Cr4Al, (110)-oriented film, about 9 Å thick ({310} on the underlying cubic axes), with V for the outermost Cr by PBEsol => density of states N(E) averaged over approximately EF ± 0.2 eV 0.829 states/eV per atom
La8As3Se5 (space group R-3m), Te substituting for Se (site 1 of 3), 1 in 10 by r²SCAN => density of states N(E) averaged over approximately EF ± 0.4 eV 0.475 states/eV per atom
La3Mn2Sb3O14 (space group R-3m), In incorporated on the Mn sublattice (8-fold site), 1 in 4 by r²SCAN+rVV10 (remark: doubtful: the moment doesn't fit the electron count, so bands are partly filled on this k-mesh) => total spin magnetic moment of the cell 15.56 μ_B, highest spin moment of any atom 4.400 μ_B
MgPt2Si2 (space group C2/m), (100) surface plane, 9.9 Å film by HSE06 => calculated band gap Eg 0.0 eV